Calculated properties

We ran r2SCAN on Ni3In4 (C2/m) and found that its elastic constant (C11) is 119 GPa, its elastic constant (C12) is 57.8 GPa, its elastic constant (C13) is 80.7 GPa, its elastic constant (C22) is 134 GPa, its elastic constant (C23) is 73.5 GPa and its elastic constant (C33) is 139 GPa.